First-principles data

[DFT (PBEsol)] Sc3Se, thin (001)-oriented layer, about 8 Å thick, with erbium in place of the outermost scandium: mean nearest-neighbour (NN) spacing = 2.774 Å, thickness t measured between outermost atomic centres = 8.084 Å, nearest-neighbour distance from a substitution site to the rest of the slab = 2.932 Å
[PET-OMat-S (machine-learned potential)] orthorhombic Sc5Co2Au (space group Fmmm, No. 69), neutral cobalt-site vacancy (site 2 of 2), 32 atoms per supercell, pure elements as reference: E_f = 1.3 eV